monoclinic Ag3Au6Zn(0 0 1) (space group P2_1/m, no. 11) was studied in r2SCAN, where its work function equals 4.65 eV.
orthorhombic Sc3Ti2Ge3(0 2 1) (space group Pnma, no. 62) was studied in r2SCAN, where its work function equals 3.62 eV.
CaPbW2O8 (space group I-4) was studied in r2SCAN, where its shear modulus equals 32 GPa and its Young's modulus equals 84 GPa.
orthorhombic LaLuSe3(0 0 1) (space group Cmcm, no. 63) was studied in r2SCAN+rVV10, where its surface energy equals 0.87 J/m2.
Within HSE06, orthorhombic Li2MgSiS4 (space group Pmn2_1, no. 31) is found to have a computed least direct gap of 4.49 eV.
Within r2SCAN, Au4Ga2Ge7 (space group Amm2) is found to have a bulk modulus of 80 GPa.
Within DD-RSH-CAM, as a correction to r2SCAN, orthorhombic Cs2SnF4(0 1 1) (space group Pmmn, no. 59) is found to have an electron affinity by DD-RSH-CAM of -0.14 eV and an ionisation energy by DD-RSH-CAM at the most stable face of 6.96 eV.
Within r2SCAN, monoclinic ZnSCl2 (space group C2, no. 5) (gap: HSE06, wavelength: 589, thickness: 500) is found to have a computed Kane energy of the transition across the least direct gap of 0.01 eV.